Simulation summary

RbTl$_2$F$_7$(1 0 0) slab (Cmmm, No. 65), 10.3 Å film / HSE06 / average distance from each atom to its closest neighbor 2.239 Å / vertical distance between the film's topmost and bottommost nuclei 9.679 Å / shortest interatomic contact 2.060 Å
ordered Ca$_3$Ga$_{0.5}$Al$_{0.5}$(1 0 0) slab (I4/mmm, No. 139), 10.5 Å film / r2SCAN / average distance from each atom to its closest neighbor 3.275 Å / vertical distance between the film's topmost and bottommost nuclei 8.088 Å / shortest interatomic contact 3.062 Å